First-principles data

[HSE06] BaEuZnS3 (Cmcm): calculated band gap = 1.10 eV
[r²SCAN] Y₃Zr₂TaN₆ (C2/m, #12): E_f = -1.83 eV/atom
[r²SCAN+rVV10] C₉H₉BrN₂O₄ (P1̄, #2): average electron effective mass = 9.50 m_0
[r²SCAN] HoFe4Al8 (I4/mmm): stiffness coefficient c11 = 285 GPa, stiffness coefficient c12 = 37.2 GPa, stiffness coefficient c13 = 42.9 GPa, stiffness coefficient c33 = 268 GPa, stiffness coefficient c44 = 72.4 GPa, stiffness coefficient c66 = 78.8 GPa